Computed values

Crystal & Symmetry & Case & Functional & Mean atomic volume [Å^3/atom] \\
\hline
In2AlP3 & P3m1 & - & MACE-MPA-0 (machine-learned potential) & 24.5 \\
ScInN2 & C2/m & -0.5% biaxial strain in the (001) plane & PET-MAD-S 1.6 (machine-learned potential) & 11.9 \\